First-principles data

According to PBEsol on rescaled r2SCAN geometries, a free-standing 2.98 nm thick (001) film of TiSi₂ (titanium silicide) (Fddd) (short axis a, long axis c, 14 layers of atoms, ordered F adsorption on the top surface only, areal density 5.1 at./nm², temperature 300 K, transport direction [100]) (remark: not checked against measurements) has a ballistic conductance per unit width at E − EF = -0.2 eV of 23.8 G₀/nm, a ballistic conductance per unit width at E − EF = -0.1 eV of 22.5 G₀/nm, a ballistic conductance per unit width at E − EF = +0.1 eV of 18.9 G₀/nm and a ballistic conductance per unit width at E − EF = +0.2 eV of 18.6 G₀/nm. At the r²SCAN level, the Zr–vacancy pair moving on the Ta sublattice in rock-salt TaC (path: the lowest for long-range travel) (remark: not checked against measurements) shows an E_mig of 5.37 eV. At the HSE06 + one-dimensional multiphonon theory level, P on Si's site next to P on Si's site in alpha-quartz SiO2 (P3221) (net spin 1 μB at charge +1 and 0 μB at charge 0) (remark: one charge is never the lowest (negative U); one vibration describes it poorly; such values missed their lab check badly, and real capture can be far faster) shows a direct NMP hole capture cross section, 300 K, charge state 0 of 3.2e-20 cm², a direct NMP hole capture cross section, 150 K, charge state 0 of 1.1e-20 cm², a direct NMP hole capture cross section, 450 K, charge state 0 of 1e-19 cm², a nonradiative hole capture coefficient at 300 K, direct multiphonon emission, for a centre initially in charge state 0 of 1.8e-13 cm³/s and a thermal activation energy of σp near 300 K, hole capture by the defect in charge state 0 of 0.06 eV. According to DD-PBE0 on HSE06 geometries, the (W_Hf + Mg_Hf) complex in ordered Hf₀.₅Zr₀.₅O₂ (Pc) (polar orthorhombic phase, Hf and Zr in alternate (001) planes, charge +1, spin 1/2, about C1 symmetry, nucleus: Mg with 6 O at 2.03 to 2.38 Å, part of the defect, 2.1 Å from the atom with the most spin) (remark: the isotropic part lacks core polarization) has an A_iso(²⁵Mg) of 2.82 MHz and an anisotropic ²⁵Mg hyperfine coupling constant b (A∥ = a + 2b) of -0.25 MHz. According to rev-vdW-DF2 on r2SCAN+rVV10 geometries, the reaction As-As + HF → As-F + H-As of one molecule with one As-As bond in non-crystalline As₂Se₃ (avg. over 3 typical bond sites) (remark: barely checked against measurements; a learned potential made the glass; probably about 0.2 eV too low, to judge by coupled cluster on molecules; at some sites a higher saddle may lie on the way) has an energy of the transition state with respect to the separated reactants (free molecule and glass) of 1.34 eV and a reaction barrier measured from the molecule's most stable state beside the bond of 1.56 eV. According to r2SCAN + T-matrix, the Ta_Zn defect in ZnInGaO₄ (zinc indium gallium oxide) (R3m) (ordered structure, +3 charge state) (remark: not checked against measurements; the defect's scattering is probably a little low; a charged defect's resonance can depend on the cell's size; the real, disordered material conducts heat much less well) has a lowest resonance frequency in phonon scattering from the phase shifts, including broad resonances of 1.9 THz. At the optB86b-vdW level, a 180°-twisted heterobilayer of MgBr₂ atop ZrSe₂ sliding from the stacking sequence AbC AcB to AbC BaC (stacking order: bottom → top, anions: uppercase, in-plane lattices: strained to match) (remark: not checked against measurements) shows a unit cell length a of 3.786 Å, a change in the electrostatic potential offset (upper vacuum plateau minus lower) of -56.0 mV and a reversible 2D polarisation P⊥ (half the absolute change in perpendicular dipole moment per unit area) of 0.248 pC/m. At the r2SCAN+rVV10 level, the band of the scissor of NH2 bonded to Si (mixed with the scissor of NH2 bonded to Hf and Si; the higher in wavenumber of 2 such; one mode per cell) at the reacting site after the step N-H* + Hf(NMe2)4 → N-Hf(NMe2)3* + HNMe2 on NH₂/NH-terminated β-Si₃N₄(10-10) (4.5 NH₂ nm⁻², 4.5 NH nm⁻²) (in-plane cell area of 1.3 nm²) (remark: such values missed their lab check in r2SCAN+rVV10; the product may have lower forms) shows a harmonic normal-mode frequency of 1598 cm⁻¹ and a harmonic frequency with H replaced by D of 1180 cm⁻¹.